Simulation summary

A (100)-oriented surface of ordered Si0.5Sn0.5 (Imm2) (H-capped slab of thickness 8.4 Å) was studied in HSE, where its theoretical Eg^dir equals 1.738 eV.
Within optB86b-vdW, Cu6GaSn (P-6m2) (remark: doubtful: it includes the strain energy of another functional's geometry) is found to have a formation enthalpy of -0.04 eV per atom.
A (11-20)-oriented surface of ordered In0.5Ga0.5P (P3m1) (t_film = 8.0 Å) was studied in GGA-PBEsol, where its IP equals 5.43 eV.
Within GGA-PBEsol, a (010)-oriented surface of C54 TiSi2 (Fddd) (t_film = 4.1 Å) is found to have a N(E) within ~0.2 eV of EF of 0.769 states/eV per atom.
The (11-20) surface of GaAl3N4 (P3m1) (4.7 Å film) was studied in GGA-PBEsol, where its average distance from each atom to its closest neighbor equals 1.835 Å, its slab thickness between the outermost nuclei equals 3.262 Å and its shortest interatomic distance equals 1.792 Å.
Within GGA-PBEsol, a (100)-oriented surface of rutile WO2 (t_film = 7.4 Å) is found to have an E_surf of 1.89 J/m^2.
A (11-20)-oriented surface of TiCrC2 (R-3m) (t_film = 4.4 Å) was studied in DFT-LDA (remark: doubtful), where its WF equals 4.37 eV.
Within PBE+D3(BJ), TiMoS3Te (P3m1) is found to have a N(E) within ~0.4 eV of EF of 0.405 states/eV per atom and a highest spin moment of any atom of 0.034 μB.
A neutral In vacancy (site 5 of 6) in In6PAs5 (Cm) (36-atom supercell, referenced to the pure elements) was studied in GGA-PBEsol, where its ΔEf equals 3.30 eV.
Within GGA-PBEsol, a (010)-oriented surface of BaPbSn2S4 (C2/m) (t_film = 8.4 Å) is found to have a theoretical band-gap energy of 1.43 eV.
The (100) surface of In2GaAs2Sb (Imm2) (8.6 Å film) was studied in r²SCAN, where its E_vac − E_CBM equals 3.83 eV.
Experiment gives bulk Si (phase not stated) a smallest direct gap of 3.4 eV (4 K). The (001) surface of Si (C2/m) (11.1 Å film, hydrogen-capped) was studied in DFT-LDA, where its theoretical Eg^dir equals 1.303 eV.